We ran HSE06 on an O vacancy with added N near the interface of amorphous Al2O3 on amorphous InGaZn4O7 (1.0 Å into the amorphous InGaZn4O7 from interface 1) (remark: one site in one model; the glass itself may hold the carrier; includes a wider rearrangement of the stack; this method missed its lab check) and found that its trap energy E_T − E_V for the +3/+2 transition, with respect to the a-InGaZn4O7 valence band is 0.94 eV. When an O vacancy with added NH near the interface of amorphous HfO2 on amorphous InGaZn4O7 (0.6 Å into the amorphous InGaZn4O7 from interface 1) is calculated with TASK (remark: one site in one model; the glass itself may hold the carrier; the passivant doesn't stay bonded at the defect; the same calculation in HSE06 missed its lab check), the trap energy E_T − E_V for the +3/0 transition, with respect to the a-InGaZn4O7 valence band is 0.38 eV.